DFT results

According to PBE+D3(BJ), the point defect V_S^0 (site 4 of 4) in Mo3NbS8 (Pmm2, orthorhombic) (24-atom supercell) has an average DOS within approximately ±0.4 eV of the Fermi level of 0.333 states/eV per atom.
According to DFT (PBEsol), PtZrSi2 (Pmn21, orthorhombic) has an average DOS within approximately ±0.4 eV of the Fermi level of 0.342 states/eV per atom.
At the TPSS level, InGa2P2Sb (P3m1) (remark: doubtful) shows an average DOS within approximately ±0.4 eV of the Fermi level of 0.141 states/eV per atom.
At the DFT (PBE) level, In2CaSi2 (P2, monoclinic) shows an average DOS within approximately ±0.4 eV of the Fermi level of 0.206 states/eV per atom.